Simulation summary

## hydroxylated α-cristobalite SiO2(101) with 4.9 single silanols per nm², etch step (*CH2)(*O)2SiF + H(g) → (*O)2SiF• + *CH3 (H• breaking the Si-C back bond, from the C side; CH2 in place of one of the site's O neighbours), A = 1.63 nm² per surface cell
rev-vdW-DF2//r²SCAN+rVV10 results
remark: r2SCAN+rVV10 missed its lab check on barriers; semilocal DFT tends to lower or remove radicals' barriers; the product probably lies well above its usual form
reverse reaction barrier: 1.05 eV